When Y2Ni4RhSi3 in P-4m2 is calculated with r2SCAN, the formation energy per atom is -0.74 eV per atom. When CaPdPt2Si2 in P-3m1 is calculated with r2SCAN, the formation energy per atom is -0.91 eV per atom. When Ra2SrRhO6 in Fm-3m is calculated with r2SCAN, the formation energy per atom is -2.14 eV per atom. When Ti4VRh3 in P4/mmm is calculated with r2SCAN, the formation energy per atom is -0.65 eV per atom. When K2TiMo3O12 in R-3m is calculated with r2SCAN, the formation energy per atom is -2.32 eV per atom. When Ni15PtGe4 in P4/mmm is calculated with r2SCAN, the formation energy per atom is -0.19 eV per atom. When V12InAl3 in Pmmm is calculated with r2SCAN, the formation energy per atom is -0.13 eV per atom. We ran r2SCAN on Ba2CoZn4 in I4/mmm and found that its formation energy per atom is -0.06 eV per atom. We ran r²SCAN+rVV10 on Rb10Te4S in I4/m and found that its formation energy per atom is -1.19 eV per atom. We ran r2SCAN on Sr2MgMoO6 in P21/c and found that its formation energy per atom is -2.90 eV per atom. When TiCrFeGa in F-43m is calculated with r2SCAN, the formation energy per atom is -0.22 eV per atom. We ran r²SCAN+rVV10 on (C4H6O6)(C4H4N2) in P1 and found that its formation energy per atom is -0.51 eV per atom. When IrPdCuGa in F-43m is calculated with r2SCAN, the formation energy per atom is -0.33 eV per atom. We ran r²SCAN+rVV10 on Cu2AlBr6 in Ibam and found that its formation energy per atom is -0.74 eV per atom. We ran r2SCAN on Ta6CoRu5 in C2/m and found that its formation energy per atom is -0.36 eV per atom. When RbTaSi3O9 in P-6c2 is calculated with r2SCAN, the formation energy per atom is -3.02 eV per atom. We ran r²SCAN+rVV10 on KPm2AgS4 in Cmcm and found that its formation energy per atom is -1.85 eV per atom. We ran r²SCAN+U on RaFe2(P2O7)2 in P-1 and found that its formation energy per atom is -2.49 eV per atom. When NbGa2 in Pnma is calculated with r2SCAN, the formation energy per atom is -0.38 eV per atom. We ran r²SCAN+rVV10 on LuCoI in P-3m1 and found that its formation energy per atom is -0.82 eV per atom. We ran r²SCAN+rVV10 on Cs4HoY3Se8 in R-3m and found that its formation energy per atom is -2.04 eV per atom. When HoIn3 in Pm-3m is calculated with r2SCAN, the formation energy per atom is -0.52 eV per atom. When Au2CuGe in P4/mmm is calculated with r2SCAN, the formation energy per atom is 0.10 eV per atom. When Ca5AgAu4 in P4/mmm is calculated with r2SCAN, the formation energy per atom is -0.71 eV per atom. We ran r2SCAN on Sc4Pd2CuAu in R-3m and found that its formation energy per atom is -0.73 eV per atom. We ran r²SCAN+U on CaV2(PO4)3 in C2 and found that its formation energy per atom is -2.71 eV per atom. When Y8CN3S3 in R-3m is calculated with r2SCAN, the formation energy per atom is -1.79 eV per atom. We ran r²SCAN+rVV10 on C7H9ClN4O4S in P-1 and found that its formation energy per atom is -0.10 eV per atom. We ran r2SCAN on CaEu2B10O19 in C2 and found that its formation energy per atom is -2.80 eV per atom. We ran r²SCAN+U on MgCd2PuO6 in R3 and found that its formation energy per atom is -2.16 eV per atom. When Sc3GaO in C2/c is calculated with r2SCAN, the formation energy per atom is -1.55 eV per atom. When Ca4Pt2N in I4/mmm is calculated with r2SCAN, the formation energy per atom is -0.83 eV per atom.